Ca7 F16 Mg1 (space group Fm$\bar{3}$m, #225); PBE0; theoretical density: 3.20 g/cm3; E$_{compound}$ − E$_{competing}$ phases: 39 meV per atom
Lu2 O5 Zr1 (space group P$\bar{1}$, #2), spin polarization neglected; r²SCAN; theoretical density: 8.25 g/cm3; cohesive energy per atom: 7.36 eV per atom
Cd4 Se1 Te3 (space group Pmm2, #25); r²SCAN; theoretical density: 5.64 g/cm3; E$_{compound}$ − E$_{competing}$ phases: 8 meV per atom; cohesive energy per atom: 2.31 eV per atom
HfTi2C3 (space group P-3m1); r²SCAN; theoretical density: 7.85 g/cm3; E$_{compound}$ − E$_{competing}$ phases: 43 meV per atom; cohesive energy per atom: 7.40 eV per atom; Fermi-level density of states: 0.13 per eV per atom
L12 NbCo$_3$, spin polarization neglected; r²SCAN; theoretical density: 9.59 g/cm3; cohesive energy per atom: 5.13 eV per atom; Fermi-level density of states: 0.667 per eV per atom
Cu1 La1 Ni4 (space group Cmmm, #65); GGA-PBEsol; theoretical density: 8.71 g/cm3; Fermi-level density of states: 0.80 per eV per atom
Sr8O7(O2) (space group Immm), no spin; r²SCAN+U; theoretical density: 4.86 g/cm3
Al1 Fe8 Ta2 Ti1 (space group R3m, #160); r²SCAN; theoretical density: 9.34 g/cm3; E$_{compound}$ − E$_{competing}$ phases: 20 meV per atom; cohesive energy per atom: 5.28 eV per atom; Fermi-level density of states: 0.51 per eV per atom
NiVTe2 (space group Pmna); r²SCAN+rVV10; theoretical density: 6.88 g/cm3; E$_{compound}$ − E$_{competing}$ phases: 15 meV per atom; cohesive energy per atom: 4.09 eV per atom; Fermi-level density of states: 0.20 per eV per atom
Pb2 Pd1 (space group I4/mcm, #140); r²SCAN; theoretical density: 12.20 g/cm3; E$_{compound}$ − E$_{competing}$ phases: -3 meV per atom; cohesive energy per atom: 3.46 eV per atom; Fermi-level density of states: 0.50 per eV per atom
P12 Ru19 Zr5 (space group P$\bar{6}$2m, #189); r²SCAN; theoretical density: 8.90 g/cm3; E$_{compound}$ − E$_{competing}$ phases: -13 meV per atom; cohesive energy per atom: 6.13 eV per atom; Fermi-level density of states: 0.46 per eV per atom
Heusler YPd$_2$In; r²SCAN; theoretical density: 8.99 g/cm3; E$_{compound}$ − E$_{competing}$ phases: 10 meV per atom; cohesive energy per atom: 4.55 eV per atom; Fermi-level density of states: 0.48 per eV per atom